ZrNbTe₄ (space group C2/m), sheet, 1 layer by MACE-MPA-0 (machine-learned potential) (remark: doubtful: it includes the strain energy of another functional's geometry) => heat of formation -0.7 eV atom⁻¹
NbW3S6Se2 (space group Imm2), Bi substituting for Se, 1 in 4 by LDA => density of states within about 0.4 eV of the Fermi energy 0.376 states/eV per atom
Ba2ZrGeO6 (space group Fm-3m), neutral Zr vacancy, 40-atom cell by PBEsol+SOC (remark: doubtful: the moment doesn't fit the electron count, so bands are partly filled on this k-mesh) => net magnetic moment of the simulation cell (spin only) 3.332 Bohr magnetons, largest atomic spin magnetic moment 0.263 Bohr magnetons, maximum on-site orbital magnetic moment (absolute value) 0.009 Bohr magnetons
Y8PSe4S3 (space group R-3m), neutral P-on-Se antisite (site 1 of 2), 32-atom cell by HSE06 => density of states within about 0.4 eV of the Fermi energy 0.329 states/eV per atom
zinc telluride (space group P6₄22), As incorporated on the Zn sublattice (AsZn), 1 in 12 by B1WC (remark: doubtful: the run may have ended in a false, metastable or unconverged electronic or spin state) => calculated largest eigenvalue gap in the neighborhood of the Fermi level 0.387 eV, calculated HOMO-LUMO gap 0.000 eV, net magnetic moment of the simulation cell (spin only) 0.496 Bohr magnetons, largest atomic spin magnetic moment 0.138 Bohr magnetons; vs experiment: undoped ZnTe (F-43m): band gap = 2.26 eV (bulk)
MgTi₅ (space group P6̄m2), (112̄0)-oriented surface, 8.8 Å film by SG4 (remark: doubtful: it includes the strain energy of another functional's geometry) => surface formation energy 1.8 J m-2
Mg₂Pb₂SnS₅ (space group R3̄m) by MACE-MPA-0 (machine-learned potential) => C44 36.91 GPa, VRH Poisson's ratio 0.294, polycrystalline longitudinal sound velocity 4.118 km/s, aggregate shear-wave velocity V_S 2.223 km/s, θ_D^el 260.4 K
Ag₂CdSnTe₄ (space group I4̄2m), Se incorporated on the Te sublattice (SeTe), 1 in 16 by GW (G0W0 from r2SCAN) => calculated largest eigenvalue gap in the neighborhood of the Fermi level 0.326 eV, calculated HOMO-LUMO gap 0.326 eV
strontium dithionate, Cl incorporated on the S sublattice (ClS) in a sheet, 7.14% Cl by WC => electron affinity χ 4.8 eV
Ba₄TeSeH₄ (space group Cmmm) by r2SCAN => Voigt–Reuss–Hill shear modulus 17.46 GPa, Young's modulus (Voigt–Reuss–Hill average) 44.73 GPa, energy relative to the composition-weighted average of Ba₂TeH₂ and Ba₂SeH₂ in their I4/mmm forms 11.01 meV atom⁻¹, VRH Poisson's ratio 0.281, polycrystalline longitudinal sound velocity 3.420 km/s, aggregate shear-wave velocity V_S 1.887 km/s
BaPtBiO₆ (space group P312), neutral Cu interstitial (Cuᵢ), 27-atom cell by LDA => density of states within about 0.4 eV of the Fermi energy 0.368 states/eV per atom
NbWS₄ (space group R3m), As incorporated on the S sublattice (AsS) (site 3 of 8), 1 in 24 by rev-vdW-DF2 (remark: doubtful: it includes the strain energy of another functional's geometry) => substitution energy E_sub 2.4 eV
wolframite-type magnesium molybdate (space group P2/c), Si incorporated on the Mg sublattice (SiMg), 12.5% Si by PBEsol+DMFT => highest long-lived on-site d-electron moment in the paramagnetic (PM) phase 0.814 Bohr magnetons, maximum instantaneous local moment of a d shell 1.642 Bohr magnetons
Sc4RhZnGa2 (space group R-3m) by HSE03 => density of states within about 0.4 eV of the Fermi energy 0.413 states/eV per atom
Ga₃Al₂As₅ (space group C2/m) by PET-MAD-S 1.6 (machine-learned potential) => heat of formation -0.1 eV atom⁻¹
Ag₂CdSiS₃Te (space group Cm), (010)-oriented surface, 3.9 Å film by PBEsol => VBM depth below vacuum 5.5 eV
CsHgInCl6 (space group P312), (11-20) surface, 6.8 Å film by r2SCAN => calculated band gap 3.8 eV
M'-gadolinium tantalate, Mo incorporated on the Ta sublattice (MoTa), 25% Mo by PBEsol => net magnetic moment of the simulation cell (spin only) 29 Bohr magnetons, largest atomic spin magnetic moment 6.883 Bohr magnetons
BaSr₄Nb₄O₁₅ (space group P3m1) by HSE06 => average volume per atom 14 Å³/atom
Ti2Zn5Sn (space group Pbam), Ag substituting for Zn (site 3 of 3), 1 in 20 by r2SCAN+SOC (remark: doubtful: it includes the strain energy of another functional's geometry) => substitution energy E_sub 0.6 eV
Y₃Co₂Sn₃ (space group P1̄), Bi incorporated on the Sn sublattice (BiSn) (3-fold site), 1 in 12 by HSE06 => density of states within about 0.4 eV of the Fermi energy 0.446 states/eV per atom
Co₂AlSi₂ (space group P3̄m1), Au incorporated on the Al sublattice (AuAl), 1 in 6 by r2SCAN => density of states within about 0.4 eV of the Fermi energy 0.369 states/eV per atom
La3PtTe2 (space group I4/mmm), (100) surface, 8.9 Å film by HSE06 => work function φ 3.0 eV
ferropseudobrookite (iron dititanate), (001)-oriented surface, 15.0 Å film by HLE16 => VBM depth below vacuum 5.8 eV